DFT results

Compound; Symmetry; Theory; Density [g/cm³]; Energy above competing phases [meV/atom]; States at Fermi level [per eV per atom]
Hf2AsTe2; R-3m; optB86b-vdW; 8.97; -17; 0.33